Simulation summary

At the r²SCAN level, substitutional Ni at the Ru site of the Σ5 (310)[001] symmetric tilt grain boundary in CsCl-type RuAl (substituting on the most compressed Ru site, one solute atom per 0.84 nm²) (remark: not checked against measurements) shows an E_seg vs. substitutional solute in bulk RuAl (E_seg < 0: segregation favored) of 0.31 eV.